DFT results

We ran HSE06 + transition-state theory with a kT/h prefactor on a Si dangling bond (backed by three Si, a model of the Pb1 centre) near the interface of Si4O5N2 on Si(001) (1.0 Å into the Si from interface 2, total charge 0, reaction: among the atoms of Si-F + H2O, a step that breaks Si-F and Si-O and forms Si-O and Si-F) (remark: one path at one site in one model; a more direct path may be much lower; not checked against measurements) and found that its log10 of the forward rate per second (at 125 °C) is -17.7, its log10 of the forward rate per second (at 400 °C) is -5.0, its log10 of the reverse rate per second (at 125 °C) is -7.0 and its log10 of the reverse rate per second (at 400 °C) is 1.4. We ran r²SCAN+rVV10 + transition-state theory with a kT/h prefactor on intact Hf–O bond near the amorphous HfO₂/amorphous In₂O₃ interface (2.0 Å into the amorphous HfO2 from interface 1, total charge 0, reaction: among the atoms of Hf-O + HF, a step that breaks In-O, In-O, In-O, In-O, In-O, Hf-O, Hf-O, Hf-F, Hf-O, Hf-O and Hf-F and forms In-O, In-O, In-O, In-O, Hf-O, Hf-O, Hf-F, Hf-F, Hf-O and Hf-O) (remark: one path at one site in one model; a more direct path may be much lower; may include a change elsewhere in the stack; not checked against measurements) and found that its log10 of the forward rate per second (at 125 °C) is -4.9, its log10 of the forward rate per second (at 400 °C) is 2.6, its log10 of the reverse rate per second (at 125 °C) is 1.9 and its log10 of the reverse rate per second (at 400 °C) is 6.6.